Simulation summary

At the HSE06@PBE level, LiAgAu2Br8 (P-1) shows a computed min. direct gap of 1.767 eV.
At the PBE level, Hf3Zr3N4O6 (Cm) (shear strain of +1.5% between the [001] and [100] directions) shows a computed min. direct gap of 2.976 eV.
At the PBE level, 10H-ZnS ((0001) plane strained biaxially by -1.6%) shows a computed min. direct gap of 2.060 eV. Measurements on unstrained ZnS (β, F-43m) find a band gap of 3.66 eV.
At the WC level, MgBe2N2 (P-3m1) shows a computed min. direct gap of 5.070 eV.